MgPt4Au (Cmmm) by r²SCAN → density 17.76 g/cm³, energy above competing phases 60 meV/atom, cohesive energy 5.01 eV/atom, states at Fermi level 0.71 per eV per atom
Rb$_2$Hg$_3$Br$_8$ (Cm) by r²SCAN+rVV10 → net magnetic moment 0.00 μB per atom